When a neutral S vacancy (next to 1 Mo and 2 W) in WMo2ReS8 [Pmm2] (24-atom cell, from the pure elements) is calculated with PET-MAD-S 1.6 (machine-learned potential) (remark: doubtful: it includes the strain energy of another functional's geometry), the formation energy E$_f$ is 3.20 eV.
When a neutral Se vacancy defect (next to 3 Sb) in a sheet of GeSb$_2$Se$_2$Te$_2$ (28-atom cell, from the pure elements) is calculated with optB88-vdW (remark: doubtful: it includes the strain energy of another functional's geometry), the formation energy E$_f$ is 1.62 eV.
When a neutral Al antisite on the Ni site in trigonal NiCuAl [P3m1] (27-atom cell, from the pure elements) is calculated with vdW-DF-C09 (remark: doubtful: it includes the strain energy of another functional's geometry), the formation energy E$_f$ is -0.47 eV.
We ran SevenNet-0 (machine-learned potential) on a neutral Si antisite on the Ge site in triclinic Zr$_2$Ti$_2$Si$_3$Ge [P1] (32-atom cell, from the pure elements) and found that its formation energy E$_f$ is -0.26 eV.
When a neutral P vacancy defect in tetragonal niobium phosphide [I4$_1$md] (36-atom cell, P-rich) is calculated with DFT-r2SCAN (remark: doubtful: it includes the strain energy of another functional's geometry), the formation energy E$_f$ is 4.07 eV.
When a neutral Al vacancy defect (site 1 of 3) in rhombohedral ScAl$_3$O$_6$ [R3] (40-atom cell, from the pure elements) is calculated with SevenNet-0 (machine-learned potential), the formation energy E$_f$ is 11.28 eV.
We ran DFT-PBE on a neutral Pb interstitial in PbCdTe2 [R-3m] (28-atom cell, from the pure elements) and found that its formation energy E$_f$ is 1.29 eV.
We ran DFT-PBE on a neutral Li interstitial defect in orthorhombic GeSi$_3$O$_8$ [Cmmm] (24-atom cell, from the pure elements) (remark: doubtful: it includes the strain energy of another functional's geometry) and found that its formation energy E$_f$ is 2.71 eV.